[r²SCAN+rVV10] initially bare amorphous InGaZnO4, after adsorbing 0.9 HCl per nm², 1.16 nm² cell (remark: one patch of a glass that a learned potential made): shift of the vacuum level from the unmodified surface, relative to the potential deep in the slab = -0.10 eV
[HSE06//r²SCAN+rVV10] hydroxylated β-Ga2O3(010) (terminal OH: 5.8 nm⁻², bridging OH: 5.8 nm⁻²) after 0.7 OH → F substitutions per nm², lateral cell area of 1.37 nm²: shift of the vacuum level from the unmodified surface, relative to the potential deep in the slab = 0.26 eV
[RPBE//r²SCAN+rVV10] rearranged configuration of clean monoclinic HfO2(001) after HF adsorption at 2.8 molecules/nm², lateral cell area of 1.05 nm² (remark: a rebuilt layer, which a real surface needn't reach): shift of the vacuum level from the unmodified surface, relative to the potential deep in the slab = -0.56 eV
[RPBE//r²SCAN+rVV10] H-saturated Si(111) (one H bonded to each top Si atom) after 0.9 HF per nm² have been adsorbed, lateral cell area of 1.15 nm² (remark: a rebuilt layer, which a real surface needn't reach; r2SCAN+rVV10 missed its lab check on level shifts): shift of the vacuum level from the unmodified surface, relative to the potential deep in the slab = 0.37 eV
[HSE06//r²SCAN+rVV10] initially clean (0001) facet of α-phase Al2O3 with HCl adsorbed to a surface density of 7.3 × 10¹⁴ molecules/cm², lateral cell area of 1.37 nm² (remark: a rebuilt layer, which a real surface needn't reach): shift of the vacuum level from the unmodified surface, relative to the potential deep in the slab = 2.58 eV
[r²SCAN+rVV10] bare anatase TiO2(101) after bromine-for-oxygen substitution (5.2 O nm⁻² replaced, Br:O exchange ratio 2:1), lateral cell area of 1.16 nm² (remark: a rebuilt layer, which a real surface needn't reach): shift of the vacuum level from the unmodified surface, relative to the potential deep in the slab = 1.20 eV
[RPBE//r²SCAN+rVV10] HCl-exposed hydroxylated wurtzite ZnO(0001) surface (initially 5.6 bridging OH per nm², 5.5 HCl per nm² adsorbed), lateral cell area of 1.08 nm² (remark: a rebuilt layer, which a real surface needn't reach; the polar slab has an unscreened field): shift of the vacuum level from the unmodified surface, relative to the potential deep in the slab = 2.74 eV
[RPBE//r²SCAN+rVV10] β-Si3N4(0001) with 6.0 NH2 and 6.0 NH per nm², after replacing 6.0 NH2 per nm² by F, lateral cell area of 1.50 nm²: shift of the vacuum level from the unmodified surface, relative to the potential deep in the slab = 1.97 eV
[RPBE//r²SCAN+rVV10] AlN(10-10), with one NH2 on each top Al and one H on each top N, after adsorbing 4.3 HF per nm², 0.93 nm² cell: shift of the vacuum level from the unmodified surface, relative to the potential deep in the slab = -0.32 eV
[rev-vdW-DF2//r²SCAN+rVV10] rearranged OH-terminated amorphous SiO2 after adsorption of 1.4 HF/nm², lateral cell area of 1.45 nm² (remark: a rebuilt layer, which a real surface needn't reach; one patch of a glass that a learned potential made): shift of the vacuum level from the unmodified surface, relative to the potential deep in the slab = 0.23 eV
[RPBE//r²SCAN+rVV10] hydroxylated monoclinic ZrO2 (-111) slab, 4.5 bridging OH per nm², 1.5 OH per nm² replaced by F, lateral cell area of 1.33 nm²: shift of the vacuum level from the unmodified surface, relative to the potential deep in the slab = 0.14 eV
[r²SCAN+rVV10] Si0.5Ge0.5(100), with OH on each dimer's Si and H on its Ge, on alternate sides of the row, after replacing 2.4 OH per nm² by F, 1.23 nm² cell (remark: one random arrangement of the alloy; this method missed its lab check on level shifts): shift of the vacuum level from the unmodified surface, relative to the potential deep in the slab = 0.70 eV